Calculated properties

BaPdCm2O5 (P4/mbm)
functional: r2SCAN
effective mass of electrons in the (001) plane: 4.6 m₀
electron effective mass along [001]: 22 m₀